Within DFT-r2SCAN, the N vacancy (V<sub>N</sub>) in zinc-blende BN (total magnetic moment 0 μB for q = +1 and 1 μB for q = 0) (remark: the carrier changes its orbital on the way; such barriers missed their lab check, and real ones can be far lower) is found to have a Marcus barrier for electron capture in charge state +1 of 0.01 eV. Within r²SCAN+rVV10, the reaction Mg-O + H2 → Mg-H + H-O of one molecule with one Mg-O bond in a-MgSiO<sub>3</sub> (on average for 3 bonds taken as representative) (remark: barely checked against measurements; a learned potential made the glass; probably about 0.2 eV too low, to judge by coupled cluster on molecules; the search is unsure in glasses with a metal; many such bonds gave no path; at some sites the attacked bond doesn't fully break; at some sites a higher saddle may lie on the way) is found to have a TS energy (relative to the isolated molecule and bare glass) of 2.26 eV. Within DD-r²SCAN, C on La's site in hexagonal La2O3 [P-3m1] (net spin 1 μB at charge -2 and 2 μB at charge -3, in a metastable form at charge -2) (remark: one charge is never the lowest (negative U); the same atoms are lower as another defect; the host also self-traps holes; such values missed their lab check) is found to have a vertical emission energy for radiative capture of a hole by the defect in charge state -3 of 2.57 eV and a vertical hole photoionization energy of the defect in charge state -2 of 5.17 eV. Within BEEF-vdW on rev-vdW-DF2 geometries, an ordered monolayer of the phosphonic acid C12H27O3P (R-PO(OH)2 → RPO3H* + ½ H2, R = dodecyl) on clean TiC(100) surface (1-molecule cell, 3.57 molecules/nm²) (remark: this kind of calculation missed its lab check; such changes were mostly too negative) is found to have a ΔWF upon coating of -0.03 eV.